First-principles data

Calculations on the (103) surface of Ba4Bi3O10 (I4/mmm) (ending in BiO over O and, on the other side, ending in BiO over O and O) with r2SCAN meta-GGA yield an average surface energy of the two slab faces of 0.54 J m-2 and an average tensile surface stress (τ_11 + τ_22)/2 of 1.1 N/m.